Calculated properties

With r²SCAN+rVV10, we obtain for 5-atom indium cluster on the (111) surface of platinum (lowest-energy non-flat-lying structure) (remark: the program warned about an electronic state; the heaped form may be barely stable, or a saddle) a shortest In-In bond length in the cluster of 3.10 Å, a shortest distance to a surface Pt atom of 2.61 Å, a Bader charge transfer from the cluster to the support (positive when the cluster loses electrons) of 2.29 e, a net Hirshfeld spin moment of the cluster of 0.0 μ_B and an E_adh (vs. isolated cluster at its as-adsorbed geometry, positive if bound) of 12.20 eV.
With r²SCAN+rVV10, we obtain for a 3-atom indium cluster on the bare (0001) face of β-Si3N4 (lowest in energy among the flat-lying isomers) (remark: the surface is metastable, as it has a lower form) a shortest In-In bond length in the cluster of 2.89 Å, a shortest distance to a surface N atom of 2.29 Å, a Bader charge transfer from the cluster to the support (positive when the cluster loses electrons) of 1.53 e, a net Hirshfeld spin moment of the cluster of 0.4 μ_B and an E_adh (vs. isolated cluster at its as-adsorbed geometry, positive if bound) of 6.51 eV.